Calculations on oxygen-deficient ferroelectric o-phase ZrO₂ (Pca2_1), uncompensated, O-site vacancy fraction 3.12% ((111) film at -2% biaxial strain, Zr32O62 cell, uniform polarization reversal through the tetragonal structure) with r²SCAN+rVV10 yield a VTS per cation of 33.45 Å³ and a theoretical energy gap (at the transition state) of 1.34 eV.